When orthorhombic Al3PAs2 (Imm2) (at 4 GPa) is calculated with PET-OMat-S (machine-learned potential), the cell volume per atom is 21.5 Å3/atom.

We ran r2SCAN+D3(BJ) on monoclinic MgBiSbF8 (Cm) (remark: doubtful) and found that its harmonic mean of the directional hole effective masses is 2.231 m0.

We ran HISS on rhombohedral BeZn4S4Te (R3m) (-1.2% [11-20] uniaxial strain) and found that its calculated band-gap energy is 1.49 eV.

We ran r2SCAN+SOC on TiTa2C2 (Immm) and found that its cell volume per atom is 12.7 Å3/atom.

When rhombohedral Na4BaBi2 (R-3m) is calculated with hybrid DFT (HSE06), the calculated lowest direct bandgap is 0.608 eV.

We ran GLLB-SC on rutile tin dioxide (P42/mnm) and found that its calculated lowest direct bandgap is 3.272 eV. In experiments on it, the band gap is 3.6 eV (bulk).

We ran r2SCAN+D3(BJ) on triclinic ZnCdAl2Cl8 (P1) and found that its calculated band-gap energy is 3.66 eV.

We ran r2SCAN+rVV10 on cubic GaPd2Cu (Fm-3m) and found that its formation energy per atom is -0.49 eV per atom.